First-principles data

A neutral N vacancy in chromium mononitride [I4/mmm] (simulation box of 32 atoms) was studied in DFT-PBE (remark: doubtful), where its average DOS within approximately ±0.4 eV of the Fermi level equals 0.640 states/eV per atom and its spin polarization around the Fermi energy equals -0.44 %.

Within DFT-PBEsol, a neutral Ti vacancy in Nb2Ti2CN3 [Cmmm] (32-atom cell) is found to have an average DOS within approximately ±0.4 eV of the Fermi level of 0.336 states/eV per atom.

Within DFT-PBE, a neutral As self-interstitial in In₆PAs₃Sb₂ [P3m1] (simulation box of 36 atoms) is found to have a largest displacement of a host atom of 0.503 Å.

The (110) face of Heusler VCo₂Sn (slab thickness = 4.3 Å) was studied in DFT-r2SCAN (remark: doubtful: it includes the strain energy of another functional's geometry), where its surface energy per unit area equals 1.62 J m-2.

In the lab, bulk ZnS (2H, P63mc) shows a band gap of 3.91 eV (2 K, gap at Gamma). The (10-10) surface of wurtzite ZnS [P63mc] (9.8 Å film) was studied in DFT-PBEsol, where its computed bandgap energy equals 2.27 eV.

Within DFT (LDA), ordered MoS₀.₇₅Se₀.₅Te₀.₇₅ [P3m1] (remark: doubtful: it includes the strain energy of another functional's geometry) is found to have an E_f of -0.63 eV/atom.

A Cd substitutional on Ga in ordered In₀.₅Ga₀.₅AlO₃ [R3] (site fraction 1/4) was studied in DFT (LDA), where its computed largest E_g near the Fermi energy equals 2.627 eV and its computed ε(lowest unoccupied) − ε(highest occupied) equals 0.000 eV.

Within DFT-PBE, the (001) face of NiAl₂ [Immm] (slab thickness = 16.0 Å) is found to have a surface energy per unit area of 1.60 J m-2.

A 2D sheet of 4H-tin(IV) sulfide (number of layers: 3) was studied in PBE+D3(BJ), where its cleavage energy equals 0.34 J m-2.

Within MACE-MPA-0 (machine-learned potential), PdNiSi2 [P21/m] is found to have a Voigt–Reuss–Hill shear modulus of 66.46 GPa and a modulus of elasticity (Hill average) of 174.9 GPa.

Within PBE+D3(BJ), MoSeTe [Pmn2₁] is found to have an average DOS within approximately ±0.4 eV of the Fermi level of 0.350 states/eV per atom.

Ni substituting for Cd (site 2 of 3) in Mg2ZnCd3O6 [Cm] (1 in 6) was studied in DFT-r2SCAN, where its computed largest E_g near the Fermi energy equals 0.344 eV and its computed ε(lowest unoccupied) − ε(highest occupied) equals 0.183 eV.